1. intermetallic WPt6Ag (P4/mmm), point defect Li_Ag, site fraction 1/4: r2SCAN+SOC density of electronic states g(E) within roughly 0.4 eV on either side of the Fermi level 0.631 states/eV per atom
2. CaRuO3 (Cmcm), Pt substituting for Ru, 1 in 6: r2SCAN+SOC density of electronic states g(E) within roughly 0.4 eV on either side of the Fermi level 0.566 states/eV per atom
3. LaCrFeP2 (I-4m2), W substituting for Cr, 1 in 5: vdW-DF2 density of electronic states g(E) within roughly 0.4 eV on either side of the Fermi level 0.825 states/eV per atom, spin polarization near the Fermi level -13.14 %, total magnetization of the cell 11.37 μB, largest atomic spin magnetic moment 1.485 μB
4. BaRh3Ge2 (barium rhodium germanide) (P6/mmm), point defect Y_Ba, site fraction 1/6: r²SCAN density of electronic states g(E) within roughly 0.4 eV on either side of the Fermi level 0.339 states/eV per atom
5. Ti2MoAl (P4/mmm): r²SCAN density of electronic states g(E) within roughly 0.4 eV on either side of the Fermi level 0.663 states/eV per atom
6. As1 Ga1 In2 P2 (P-3m1), point defect V_P^{×}, supercell of 24 atoms: GGA-PBEsol density of electronic states g(E) within roughly 0.4 eV on either side of the Fermi level 0.377 states/eV per atom
7. IrPt3 (Pm-3m), neutral H interstitial, 32-atom cell: GGA-PBEsol density of electronic states g(E) within roughly 0.4 eV on either side of the Fermi level 1.352 states/eV per atom
8. Ba5Ca (Amm2): HSE12 density of electronic states g(E) within roughly 0.4 eV on either side of the Fermi level 1.225 states/eV per atom
9. Hf6CoP2 (P31m), Nb substituting for Hf (14-fold site), 1 in 18: LDA density of electronic states g(E) within roughly 0.4 eV on either side of the Fermi level 0.729 states/eV per atom
10. intermetallic ZrNi2Zn3 (P6/mmm), point defect V_Zr^{×}, supercell of 36 atoms: HSE06 density of electronic states g(E) within roughly 0.4 eV on either side of the Fermi level 0.470 states/eV per atom
11. Sr2Au2Sb (P4/mbm): r²SCAN density of electronic states g(E) within roughly 0.4 eV on either side of the Fermi level 0.401 states/eV per atom
12. intermetallic ScZnSn (Pnma), point defect Zn_Sn^{×}, supercell of 24 atoms: GGA-PBEsol density of electronic states g(E) within roughly 0.4 eV on either side of the Fermi level 0.547 states/eV per atom
13. intermetallic Ti5Ru4Al (P4/mmm), point defect V_Al^{×}, supercell of 40 atoms: GGA-PBEsol density of electronic states g(E) within roughly 0.4 eV on either side of the Fermi level 0.463 states/eV per atom
14. intermetallic Mg5AuZn2 (Fmmm), point defect Au_i^{×}, supercell of 32 atoms: MS-PBEl density of electronic states g(E) within roughly 0.4 eV on either side of the Fermi level 0.309 states/eV per atom
15. Nb4W2C5 (niobium tungsten carbide) (C2), vanadium incorporated on the tungsten sublattice, dopant: V, 25%: HISS density of electronic states g(E) within roughly 0.4 eV on either side of the Fermi level 0.300 states/eV per atom
16. intermetallic Ir4Pt5 (I4/mmm), point defect V_Pt^{×} (next to 4 Ir and 8 Pt), supercell of 27 atoms: r²SCAN density of electronic states g(E) within roughly 0.4 eV on either side of the Fermi level 1.258 states/eV per atom
17. Zr5Rh2Pt (Fmmm): r²SCAN density of electronic states g(E) within roughly 0.4 eV on either side of the Fermi level 1.067 states/eV per atom
18. intermetallic Sc4RhPt2Pd (R-3m): HSEsol density of electronic states g(E) within roughly 0.4 eV on either side of the Fermi level 0.450 states/eV per atom
19. P1 S1 U1 (P4/nmm): PBEsol+D3(BJ)-ATM density of electronic states g(E) within roughly 0.4 eV on either side of the Fermi level 1.578 states/eV per atom, spin polarization near the Fermi level 59.10 %, largest atomic spin magnetic moment 1.619 μB [observed: ordered moment = 1.6 μB (ZrSiS type, for U)]
20. Fe5Ge3 (P63/mcm), In substituting for Ge, 1 in 12: HSEsol (remark: doubtful: the cells may be in different spin or electronic states, so their differences needn't come from the stated change) density of electronic states g(E) within roughly 0.4 eV on either side of the Fermi level 0.278 states/eV per atom, spin polarization near the Fermi level -11.53 %, total magnetization of the cell 55.3 μB, largest atomic spin magnetic moment 3.222 μB
21. Nb4Te7S (P3m1): LAK (remark: doubtful: the cells may differ in a second way, such as a distortion that only some of them made, so their differences needn't come from the stated change) density of electronic states g(E) within roughly 0.4 eV on either side of the Fermi level 0.679 states/eV per atom
22. Zr4RhGe (I422), Sn substituting for Ge, 1 in 4: HSE06 density of electronic states g(E) within roughly 0.4 eV on either side of the Fermi level 0.757 states/eV per atom
23. Sr2Cu3O5 (strontium copper oxide) (Cmmm), point defect C_O (site 1 of 3), dopant: C, 5%: r²SCAN density of electronic states g(E) within roughly 0.4 eV on either side of the Fermi level 0.321 states/eV per atom
24. intermetallic Zn4Al3 (P6_3/m): r²SCAN density of electronic states g(E) within roughly 0.4 eV on either side of the Fermi level 0.342 states/eV per atom